With DFT (r2SCAN), we obtain for Mg3(BO3)2 (R-3c) an E_hull of 172 meV atom⁻¹, an E_coh of 5.85 eV per atom and a mass per unit volume of 3.12 g cm⁻³. When Mg3(BO3)2 (kotoite, Pnnm) is measured, the density is 3.1 g/cm³ (natural mineral).